Simulation summary

Sr<sub>2</sub>PO<sub>3</sub>N in #62; r2SCAN+rVV10; total magnetic moment per atom 0.00 Bohr magnetons per atom
barium tungsten nitride (BaWN<sub>3</sub>) in #14; DD-r2SCANH with spin-orbit coupling; calculated VBM–CBM gap 2.41 eV
sodium zinc antimonide (NaZn<sub>4</sub>Sb<sub>3</sub>) in #194; r2SCAN+rVV10; formation energy per atom -0.16 eV per atom
Pa-Sc-Os compound PaSc<sub>3</sub>Os<sub>4</sub> in #123, (1 1 2) surface; r2SCAN; work function 4.03 eV
strontium thorium nitride (SrThN<sub>2</sub>) in #166, gap: G0W0, wavelength: 193, period: 100, width: 30, height: 150; Meep, on r2SCAN with the gap of G₀W₀@r2SCAN; ER of the wire-grid polarizer (WGP) at 193 nm 37.6 dB; 193 nm transmittance as a wire-grid polarizer 25 %
W5Si3 in I4/mcm; r2SCAN; crystallographic density D<sub>x</sub> 14.58 g/cc; decomposition energy ΔE<sub>d</sub> (compound minus competing phases) 20 meV/atom; E<sub>coh</sub> per atom 6.89 eV per atom; electronic DOS g(E<sub>F</sub>) 0.46 per eV per atom; vs expt.: density = 14.523 g/cm³ (tetragonal)
Ba-Ni-Cu compound BaNi<sub>2</sub>Cu<sub>3</sub> in #191; r2SCAN; crystallographic density D<sub>x</sub> 7.91 g/cc; decomposition energy ΔE<sub>d</sub> (compound minus competing phases) 96 meV/atom; E<sub>coh</sub> per atom 3.76 eV per atom; electronic DOS g(E<sub>F</sub>) 0.36 per eV per atom
Er-Zn-Al compound ErZnAl in #194, (11-24) surface; r2SCAN; surface energy per unit area 1.36 J/m^2